With r2SCAN+rVV10, we obtain for KGaBiH in P3m1 a splitting of the top two valence bands of 0.00 eV.
Calculations on KGaZrBr6 in P-31c with r2SCAN+rVV10 yield a splitting of the top two valence bands of 0.00 eV.
Calculations on TlNdAg2S3 in Pnma with r2SCAN meta-GGA yield a splitting of the top two valence bands of 0.00 eV.
With r2SCAN meta-GGA, we obtain for Ca7H12Br2 in P-6 a splitting of the top two valence bands of 0.00 eV.
Calculations on Ag8GeTe6 in P1 with r2SCAN+rVV10 yield a splitting of the top two valence bands of 0.04 eV.
Calculations on RbNaSe3 in Cmc2_1 with r2SCAN+rVV10 yield a splitting of the top two valence bands of 0.09 eV.
Calculations on CsNaH2 in P4/nmm with r2SCAN meta-GGA yield a splitting of the top two valence bands of 0.81 eV.
With r2SCAN+rVV10, we obtain for C12H14O6 in C2221 a splitting of the top two valence bands of 0.00 eV.
Calculations on Na3Al(SO4)3 in R-3 with r2SCAN meta-GGA yield a splitting of the top two valence bands of 0.00 eV.
Calculations on CuNiSbSe3 in P2_12_12_1 with r2SCAN meta-GGA yield a splitting of the top two valence bands of 0.00 eV.
Calculations on LaVN3 in P1 with r2SCAN meta-GGA yield a splitting of the top two valence bands of 0.62 eV.
With r2SCAN meta-GGA, we obtain for BaMgCr2O8 in P-3m1 a splitting of the top two valence bands of 0.18 eV.
With r2SCAN meta-GGA, we obtain for germanium in Pbcm a splitting of the top two valence bands of 0.17 eV.
With r2SCAN+rVV10, we obtain for C30H28N2O4S4 in P-1 a splitting of the top two valence bands of 0.83 eV.
Calculations on LaAc3Al4O12 in R-3m with r2SCAN meta-GGA yield a splitting of the top two valence bands of 0.00 eV.
With r2SCAN+rVV10, we obtain for AuAsSe4 in P-1 a splitting of the top two valence bands of 0.17 eV.